Computed values

Formula, Symmetry, Theory, Enthalpy of formation [eV atom⁻¹]
RuPt, #141, GGA-PBEsol, 0.0
Mg₂TiAl, #123, AM05, -0.1